The recoil ejection of Hf from the surface of hydroxylated m-HfO₂ (1̄11) with 2.3/nm² terminal OH and 2.3/nm² bridging OH, subsequently modified by replacing OH with F (3.1/nm²) (kick along the outward normal to the Hf atom, which has 6 Hf-O and 1 Hf-F bonds to the surface and lies 2.01 Å below the highest atom, 1.31 nm² cell at 0 K, one trajectory after a recoil of 24.01 eV) was studied in r2SCAN molecular dynamics, where its PE gain (t = 10.3 fs) equals 1.81 eV, its PE gain (t = 20.8 fs) equals 4.66 eV, its PE gain (t = 32.8 fs) equals 7.36 eV, its PE gain (t = 46.3 fs) equals 10.52 eV, its PE gain (t = 64.3 fs) equals 13.11 eV and its PE gain (t = 86.8 fs) equals 14.25 eV.

The recoil ejection of Cl from the surface of initially bare cubic TaN(100), then modified (N replaced by 3 Cl: 2.6 per nm²) (kick along the outward normal to the Cl atom, which has 1 Cl-Ta bond to the surface and is outermost, 0.77 nm² cell at 0 K, one trajectory after a recoil of 4.493 eV) was studied in r2SCAN molecular dynamics, where its PE gain (t = 10.61 fs) equals 0.90 eV, its PE gain (t = 23.95 fs) equals 2.11 eV, its PE gain (t = 40.26 fs) equals 2.94 eV, its PE gain (t = 59.91 fs) equals 3.42 eV and its PE gain (t = 82.36 fs) equals 3.51 eV.

The recoil ejection of Cl from the surface of H-terminated Si₀.₅Ge₀.₅(100)-(2×1), one H per dimer atom, with Cl replacing H at 3.3 nm⁻² (kick along the outward normal to the Cl atom, which has 1 Cl-Si bond to the surface and is outermost, 1.22 nm² cell at 0 K, one trajectory after a recoil of 5.075 eV) was studied in r2SCAN molecular dynamics, where its PE gain (t = 10.13 fs) equals 0.88 eV, its PE gain (t = 22.36 fs) equals 2.03 eV, its PE gain (t = 35.56 fs) equals 2.93 eV, its PE gain (t = 53.16 fs) equals 3.77 eV and its PE gain (t = 77.36 fs) equals 4.00 eV.

The recoil ejection of GeO from the surface of clean Ge(100)-p(2×2) buckled-dimer surface after addition of 0.8 O atoms per nm² (kick along the outward normal to the group GeO as a whole with ligands that it shared with its neighbours, which has 2 Ge-Ge and 1 O-Ge bonds to the surface and whose Ge lies 0.07 Å below the highest atom, 1.28 nm² cell at 0 K, one trajectory after a recoil of 5.461 eV) was studied in r2SCAN molecular dynamics, where its PE gain (t = 201.34 fs) equals 3.69 eV.